DFT results

crystal	case	method	remark	result
adsorbate-free RuAl(110)	ordered monolayer of the carboxylic acid C12H24O2 (R-COOH → RCOO* + ½ H2, R = undecyl), 5.32 molecules per nm², 2 per cell	BEEF-vdW on rev-vdW-DF2 geometries	this kind of calculation missed its lab check; r2SCAN+rVV10's magnetism here may be an artefact; such changes were mostly too negative	work function shift ΔΦ on coating -1.40 eV
adsorbate-free Ta(110) surface	ordered monolayer of the alkyne C20H38 (R-C≡CH → RCC* + ½ H2, R = octadecyl), 4.35 molecules per nm², 1 per cell	r2SCAN+rVV10 on rev-vdW-DF2 geometries	this kind of calculation missed its lab check; such changes were mostly too negative	work function shift ΔΦ on coating -1.12 eV
bare θ-TaN(0001), Ta termination	ordered monolayer of the carboxylic acid C11H5F17O2 (R-COOH → RCOO* + ½ H2, R = 1H,1H,2H,2H-perfluorodecyl), 3.84 molecules per nm², 2 per cell	r2SCAN+rVV10 on rev-vdW-DF2 geometries	this kind of calculation missed its lab check; such changes were mostly too negative; a carboxylate has bent over, and binds through its carbon too	work function shift ΔΦ on coating -0.75 eV
adsorbate-free Pt(111) surface	ordered monolayer of the thiol C2H6S (R-SH → RS* + ½ H2, R = ethyl), 3.75 molecules per nm², 1 per cell	BEEF-vdW on rev-vdW-DF2 geometries	this kind of calculation missed its lab check; such changes were mostly too negative	work function shift ΔΦ on coating -1.93 eV
bare Rh(111)	ordered monolayer of the phosphonic acid C10H6F17O3P (R-PO(OH)2 → RPO3H* + ½ H2, R = 1H,1H,2H,2H-perfluorodecyl), 2.68 molecules per nm², 1 per cell	BEEF-vdW on rev-vdW-DF2 geometries	this kind of calculation missed its lab check; such changes were mostly too negative	work function shift ΔΦ on coating 0.09 eV
clean monoclinic ZrO₂(001)	ordered monolayer of C6H6O (R-OH → RO* + H*, R = phenyl, H* on a surface anion), 3.73 molecules per nm², 1 per cell	optB88-vdW on rev-vdW-DF2 geometries	this kind of calculation missed its lab check; such changes were mostly too negative; the surface may rebuild to a lower form	WF shift vs. uncoated substrate (flat-band vacuum-level step) -0.74 eV
bare wurtzite ZnO(10-10)	ordered monolayer of the amine C4H11N (R-NH2 → RNH2*, R = butyl), 4.47 molecules per nm², 3 per cell	rev-vdW-DF2	this kind of calculation missed its lab check; such changes were mostly too negative	WF shift vs. uncoated substrate (flat-band vacuum-level step) -2.60 eV
bare Cu(100)	ordered monolayer of the thiol C6H5F9S (R-SH → RS* + ½ H2, R = 1H,1H,2H,2H-perfluorohexyl), 2.63 molecules per nm², 1 per cell	BEEF-vdW on rev-vdW-DF2 geometries	this kind of calculation missed its lab check; without the metal adatoms that real thiolates bind; such changes were mostly too negative	work function shift ΔΦ on coating -0.58 eV
adsorbate-free MgO(100)	ordered monolayer of the alcohol C18H38O (R-OH → RO* + H*, R = octadecyl, H* on a surface anion), 3.25 molecules per nm², 2 per cell	r2SCAN+rVV10 on rev-vdW-DF2 geometries	this kind of calculation missed its lab check; such changes were mostly too negative; protons moved, so the layer isn't quite the equation's product	WF shift vs. uncoated substrate (flat-band vacuum-level step) 0.06 eV
adsorbate-free Al(111) surface	ordered monolayer of the phosphonic acid C11H25O4P (R-PO(OH)2 → RPO3H* + ½ H2, R = 11-hydroxyundecyl), 3.63 molecules per nm², 1 per cell	BEEF-vdW on rev-vdW-DF2 geometries	this kind of calculation missed its lab check; such changes were mostly too negative; a thicker slab binds a little more weakly	work function shift ΔΦ on coating -0.77 eV
clean monoclinic HfO₂(001)	ordered monolayer of the alcohol C10H5F17O (R-OH → RO* + H*, R = 1H,1H,2H,2H-perfluorodecyl, H* on a surface anion), 2.53 molecules per nm², 2 per cell	r2SCAN+rVV10 on rev-vdW-DF2 geometries	this kind of calculation missed its lab check; such changes were mostly too negative; the surface may rebuild to a lower form	WF shift vs. uncoated substrate (flat-band vacuum-level step) -0.82 eV
adsorbate-free W(110) surface	ordered monolayer of the sulfonic acid C18H38O3S (R-SO3H → RSO3* + ½ H2, R = octadecyl), 3.54 molecules per nm², 1 per cell	optB88-vdW on rev-vdW-DF2 geometries	this kind of calculation missed its lab check; such changes were mostly too negative; noisy by about 0.05 eV	work function shift ΔΦ on coating -3.05 eV
adsorbate-free Pd(111) surface	ordered monolayer of the thiol C12H26S (R-SH → RS* + ½ H2, R = dodecyl), 5.09 molecules per nm², 1 per cell	optB88-vdW on rev-vdW-DF2 geometries	this kind of calculation missed its lab check; r2SCAN+rVV10's magnetism here may be an artefact; such changes were mostly too negative; noisy by about 0.05 eV	work function shift ΔΦ on coating -1.92 eV
bare β-Ga2O3(010)	ordered monolayer of the amine C10H6F17N (R-NH2 → RNH2*, R = 1H,1H,2H,2H-perfluorodecyl), 2.91 molecules per nm², 2 per cell	BEEF-vdW on rev-vdW-DF2 geometries	this kind of calculation missed its lab check; such changes were mostly too negative	WF shift vs. uncoated substrate (flat-band vacuum-level step) -1.33 eV
bare tetragonal W2N(001), of the β-Mo2N type	ordered monolayer of the amine C12H27N (R-NH2 → RNH2*, R = dodecyl), 5.46 molecules per nm², 1 per cell	BEEF-vdW on rev-vdW-DF2 geometries	this kind of calculation missed its lab check; such changes were mostly too negative; its size may be too small, as electrons can leak through the layer	work function shift ΔΦ on coating -2.30 eV
adsorbate-free NiAl(110)	ordered monolayer of the thiol C11H25NS (R-SH → RS* + ½ H2, R = 11-aminoundecyl), 3.46 molecules per nm², 2 per cell	rev-vdW-DF2	this kind of calculation missed its lab check; such changes were mostly too negative	work function shift ΔΦ on coating -1.81 eV
bare Mo(110)	ordered monolayer of the carboxylic acid C12H25NO2 (R-COOH → RCOO* + ½ H2, R = 11-aminoundecyl), 4.09 molecules per nm², 2 per cell	rev-vdW-DF2	this kind of calculation missed its lab check; such changes were mostly too negative; a carboxylate has bent over, and binds through its carbon too	work function shift ΔΦ on coating -1.79 eV
adsorbate-free Ag(111) surface	ordered monolayer of the amine C18H39N (R-NH2 → RNH2*, R = octadecyl), 5.56 molecules per nm², 2 per cell	rev-vdW-DF2	this kind of calculation missed its lab check; such changes were mostly too negative; not every molecule is bonded to the surface	work function shift ΔΦ on coating -1.88 eV
bare rutile TiO2(110)	ordered monolayer of the thiol C2H6S (R-SH → RS* + H*, R = ethyl, H* on a surface anion), 2.61 molecules per nm², 1 per cell	rev-vdW-DF2	this kind of calculation missed its lab check; sensitive to the slab's thickness; such changes were mostly too negative; protons moved, so the layer isn't quite the equation's product	WF shift vs. uncoated substrate (flat-band vacuum-level step) -1.45 eV
adsorbate-free Ir(111) surface	ordered monolayer of the sulfonic acid C8H18O3S (R-SO3H → RSO3* + ½ H2, R = octyl), 4.49 molecules per nm², 2 per cell	rev-vdW-DF2	this kind of calculation missed its lab check; such changes were mostly too negative	work function shift ΔΦ on coating -1.98 eV
adsorbate-free Ru(0001) surface	ordered monolayer of C6H6O (R-OH → RO* + ½ H2, R = phenyl), 3.17 molecules per nm², 1 per cell	BEEF-vdW on rev-vdW-DF2 geometries	this kind of calculation missed its lab check; such changes were mostly too negative; a ring has leant over, and binds through its carbons	work function shift ΔΦ on coating -1.23 eV
4H-polytype SiC(0001) with every topmost Si atom bearing one OH	ordered monolayer of the silanetriol C11H26O4Si (O-H* + R-Si(OH)3 → O-Si(OH)2R* + H2O, R = 11-hydroxyundecyl), 4.88 molecules per nm², 2 per cell	BEEF-vdW on rev-vdW-DF2 geometries	this kind of calculation missed its lab check; on the hexagonally stacked one of this polytype's two terraces; such changes were mostly too negative; the silanes aren't cross-linked; the uncoated slab has two close forms, which differ in work function	WF shift vs. uncoated substrate (flat-band vacuum-level step) 1.68 eV
adsorbate-free GaN(10-10)	ordered monolayer of the phosphonic acid C11H26NO3P (R-PO(OH)2 → RPO3H* + H*, R = 11-aminoundecyl, H* on a surface anion), 2.43 molecules per nm², 2 per cell	BEEF-vdW on rev-vdW-DF2 geometries	this kind of calculation missed its lab check; such changes were mostly too negative; protons moved, so the layer isn't quite the equation's product	WF shift vs. uncoated substrate (flat-band vacuum-level step) 0.68 eV
adsorbate-free Re(0001) surface	ordered monolayer of the phosphonic acid C10H6F17O3P (R-PO(OH)2 → RPO3H* + ½ H2, R = 1H,1H,2H,2H-perfluorodecyl), 2.54 molecules per nm², 1 per cell	BEEF-vdW on rev-vdW-DF2 geometries	this kind of calculation missed its lab check; such changes were mostly too negative	work function shift ΔΦ on coating -0.34 eV